Crystal & Space group & Case & Functional & Result \\
\hline
SrNiGe₂ & P2/m & neutral Ni-on-Ge antisite defect (Ni_Ge) (site 2 of 3), supercell of 32 atoms & DFT (PBEsol) & near-Fermi-level density of states (DOS, window half-width ≈ 0.4 eV) 0.521 states/eV per atom \\
Hf₂CuAs₄ & P4̄m2 & Cu-site Ni (Ni_Cu), substituted fraction x = 1/4 & r2SCAN meta-GGA & near-Fermi-level density of states (DOS, window half-width ≈ 0.4 eV) 0.243 states/eV per atom \\
TiMnS₄ & P2/m & - & r2SCAN+rVV10 & near-Fermi-level density of states (DOS, window half-width ≈ 0.4 eV) 0.171 states/eV per atom; spin polarisation near the Fermi level 34.49 %; maximum local spin moment 3.048 μ_B \\
Co₂PtPdSi₂ & P4mm & neutral Pd-on-Si antisite defect (Pd_Si) (next to 4 Co, 4 Pd and 1 Pt), supercell of 24 atoms & DFT (PBEsol) & near-Fermi-level density of states (DOS, window half-width ≈ 0.4 eV) 0.891 states/eV per atom; spin polarisation near the Fermi level -22.20 %; M_tot per cell 4.265 μ_B; maximum local spin moment 0.808 μ_B \\